## SnPbBiSbO4Cl2 (Amm2), superlattice period 1 + 1
DFT (r2SCAN) results
average distance from Bi to its 4 nearest neighbors: 2.268 angstrom